According to GGA-PBE, the (100) surface of SrCaTi2O6 (I-42m) (5.5 Å film) has a mean NN distance of 1.960 angstrom, a film thickness (nucleus to nucleus) of 4.582 angstrom and a shortest nearest-neighbor distance of 1.776 angstrom.